DFT results

Calculations on the (001) surface of Sr3Ga2O6 (space group I4/mmm) (ending in O over Sr) with DFT (r2SCAN) yield a perpendicular relaxation of the outermost oxygen atoms away from the slab's central plane of 0.00 Å.

With DFT (r2SCAN), we obtain for the fcc Pb(100) surface (top layer Pb, then Pb) a perpendicular relaxation of the outermost lead atoms away from the slab's central plane of -0.11 Å.

Calculations on the La$_{2}$OSe$_{2}$(001) surface (space group Pnma) (top layer Se, then La, La, O, Se and Se) with r2SCAN+rVV10 yield a perpendicular relaxation of the outermost selenium atoms away from the slab's central plane of -0.16 Å.

With DFT (r2SCAN), we obtain for the CaGeSiO$_{5}$(110) surface (space group C2/c) (top layer O, then Ca) a perpendicular relaxation of the outermost oxygen atoms away from the slab's central plane of -0.38 Å.

Calculations on the Mg$_{2}$RhPt(111) surface (space group Fm$\bar{3}$m) (top layer a half-occupied layer of Rh, then Mg) with DFT (r2SCAN) yield a perpendicular relaxation of the outermost rhodium atoms away from the slab's central plane of -0.31 Å.

With r2SCAN+rVV10, we obtain for the KSn$_{2}$Br$_{5}$(101) surface (space group I4/mcm) (top layer a half-occupied layer of Br, then Br and Sn) a perpendicular relaxation of the outermost bromine atoms away from the slab's central plane of 0.07 Å.

With DFT (r2SCAN), we obtain for the MgIrP(100) surface (space group P2$_{1}$/c) (top layer MgP, then Ir) a perpendicular relaxation of the outermost magnesium atoms away from the slab's central plane of -0.12 Å and a perpendicular relaxation of the outermost phosphorus atoms away from the slab's central plane of 0.07 Å.

Calculations on the (001) surface of LuAlO3 (space group Pnma) (ending in 2 O over O) with DFT (r2SCAN) yield a perpendicular relaxation of the outermost oxygen atoms away from the slab's central plane of -0.16 Å.

With DFT (r2SCAN), we obtain for the (10-12) surface of Y5Ir3 (space group P63/mcm) (ending in Ir over Y) a perpendicular relaxation of the outermost iridium atoms away from the slab's central plane of -0.65 Å.

With r2SCAN+U, we obtain for the (10-2) surface of NaFeMo2O8 (space group C2/c) (ending in O over O) a perpendicular relaxation of the outermost oxygen atoms away from the slab's central plane of -0.28 Å.

Calculations on the Chevrel-phase CuMo$_{3}$S$_{4}$(001) surface (space group P$\bar{1}$) (top layer Cu, then S) with DFT (r2SCAN) yield a perpendicular relaxation of the outermost copper atoms away from the slab's central plane of -0.85 Å.

With DFT (r2SCAN), we obtain for the (100) face of sillimanite (Al$_{2}$SiO$_{5}$) (top layer 2 O, then AlSi) a perpendicular relaxation of the outermost oxygen atoms away from the slab's central plane of -0.01 Å.

Calculations on the CuMn(PO$_{4}$)$_{2}$(10$\bar{1}$) surface (space group P2$_{1}$/m) (top layer 2 O, then O) with DFT (r2SCAN) yield a perpendicular relaxation of the outermost oxygen atoms away from the slab's central plane of -0.06 Å.

Calculations on the half-Heusler DyPtSb(110) surface (top layer DyPtSb, then DyPtSb) with DFT (r2SCAN) yield a perpendicular relaxation of the outermost dysprosium atoms away from the slab's central plane of -0.03 Å, a perpendicular relaxation of the outermost platinum atoms away from the slab's central plane of -0.22 Å and a perpendicular relaxation of the outermost antimony atoms away from the slab's central plane of 0.14 Å.

With r2SCAN+rVV10, we obtain for the Bi$_{2}$SnTe$_{4}$(0001) surface (space group R$\bar{3}$m) (top layer Te, then Bi) a perpendicular relaxation of the outermost tellurium atoms away from the slab's central plane of -0.02 Å.

With DFT (r2SCAN), we obtain for the Na$_{2}$TeO$_{3}$(100) surface (space group P2$_{1}$/c) (top layer O, then Na$_{2}$TeO) a perpendicular relaxation of the outermost oxygen atoms away from the slab's central plane of -0.06 Å.